Calculated properties

Compound & Symmetry & Functional & E$_f$ [eV atom⁻¹] \\
\hline
Sr2NiCuP2 & P-6m2 & DFT-LDA & -0.89 \\